Within HSE, Ag2VO3F (space group P21/c) is found to have a calculated band gap of 2.94 eV.
Within GW (G0W0 from r2SCAN), ordered Mg0.75Hg0.25S (space group P-43m) is found to have a calculated band gap of 3.64 eV.
Within HSE, BaCaCo2Fe2O7 (space group P1) is found to have a calculated band gap of 2.38 eV.
Tl4BiCl7 (space group C2/m) was studied in HSE, where its calculated band gap equals 2.48 eV.
Within HSE, ZnPaF6 (space group Fm-3m) is found to have a calculated band gap of 3.53 eV.
Within r²SCAN, LiCr2PaO8 (space group I-4m2) is found to have a calculated band gap of 0.67 eV.
Within HSE, RbSn2(PO4)3 (space group R-3) is found to have a calculated band gap of 5.70 eV.
Rb4CaCl6 (space group R-3c) was studied in HSE, where its calculated band gap equals 6.45 eV.
CsHgAuSe2 (space group Cmme) was studied in HSE, where its calculated band gap equals 2.04 eV.
Within r2SCAN+U, Cu6FeO8 (space group Fm-3m) is found to have a calculated band gap of 0.00 eV.
Within HSE, ZnBeS2 (space group Pmc21) is found to have a calculated band gap of 4.40 eV.
Within r²SCAN, Rh4Sn3P (space group Pm) is found to have a calculated band gap of 0.00 eV.
Within HSE, Bi2WO4(TeO3)2 (space group C2/c) is found to have a calculated band gap of 3.92 eV.
Within HSE, Rb3Tm3NpS8 (space group R-3m) (remark: 4f levels left out) is found to have a calculated band gap of 2.85 eV.
CoSbSe3 (space group Pnma) was studied in r2SCAN+rVV10, where its calculated band gap equals 0.34 eV.
Rb2EuMgBi2 (space group P-4m2) was studied in HSE, where its calculated band gap equals 1.00 eV.
CdV2O2F8 (space group P-1) was studied in HSE, where its calculated band gap equals 5.26 eV.
GdOCl (space group P4/nmm) was studied in HSE, where its calculated band gap equals 6.15 eV.
Within r²SCAN, BaIr2B2 (space group I4/mmm) is found to have a calculated band gap of 0.00 eV.
Within r²SCAN, BaNiRh2 (space group R3m) is found to have a calculated band gap of 0.00 eV.
Ba4Rh3O10 (space group P2_1/c) was studied in HSE, where its calculated band gap equals 0.98 eV.
Ca3Pd4Ge4 (space group I-43m) was studied in r²SCAN, where its calculated band gap equals 0.00 eV.
NiVSe4 (space group P2/m) was studied in HSE, where its calculated band gap equals 0.00 eV.
ordered SnI0.5Cl1.5 (space group C2/m) was studied in HSE, where its calculated band gap equals 3.11 eV.
Ba3CeZrS6 (space group R-3c) was studied in HSE, where its calculated band gap equals 0.79 eV.
B-type Dy2O3 was studied in r²SCAN (remark: 4f levels left out), where its calculated band gap equals 4.56 eV. As measured, Dy2O3 (Ia-3) has a band gap of 4.9 eV.
HgCdTe2 (space group Pbcn) was studied in HSE, where its calculated band gap equals 1.50 eV.
Within HSE, ordered Li2Se0.5S0.5 (space group P4/mmm) is found to have a calculated band gap of 3.86 eV.
Within r2SCAN+rVV10, NiInTe2 (space group I-42d) is found to have a calculated band gap of 0.00 eV.
Within r²SCAN, Sr2SnSi2 (space group Cmmm) is found to have a calculated band gap of 0.00 eV.
Within HSE, Sr7Sn3N2 (space group Cmmm) is found to have a calculated band gap of 0.00 eV.
Within HSE, ErPtBi (space group F-43m) (remark: 4f levels left out) is found to have a calculated band gap of 0.00 eV.